DFT results

According to harmonic transition-state theory on r2SCAN+rVV10//rev-vdW-DF2, the reaction MoCl4* → MoCl3* + Cl* on Mo(321) precovered with 12.6 NH per nm² (1.11 nm² cell) (remark: the same calculation in rev-vdW-DF2 missed its lab check on clean surfaces' barriers; any barrier to entering the layer is left out; may be too fast, as any rise to the separated fragments isn't counted) has a log10 of the probability of reaction per impinging gas molecule at 300 °C, provided the layer does not block it of 0.0.

According to harmonic transition-state theory on optB88-vdW//rev-vdW-DF2, the elementary step CH₃OH* → CH₂OH* + H* on CO-covered Ru(0001) with 9.8 preadsorbed CO per nm² (surface cell area 1.02 nm²) (remark: the same calculation in rev-vdW-DF2 missed its lab check on clean surfaces' barriers; any barrier to entering the layer is left out) has a log10 of the probability of reaction per impinging gas molecule at 300 °C, provided the layer does not block it of -5.6.